## triclinic HgNa2Br2I2 (space group P1), at the lattice parameters of Ag2HgBr2I2
GW (G₀W₀@r2SCAN) results
theoretical minimum direct band gap: 4.387 eV